DFT results

compound & symmetry & system & method & remark & nearest-neighbour Ba–O distance, charge state 0 [Å] & Ba off-site displacement, q = 0 [Å] & nearest-neighbour Ba–O distance, charge state -2 [Å] & Ba off-site displacement, q = -2 [Å] \\
\hline
Pb2ZrTiO6 & R3m & Ba on Ti's site & HSE & this charge state isn't settled & 2.46 & 0.72 & 2.36 & 0.38 \\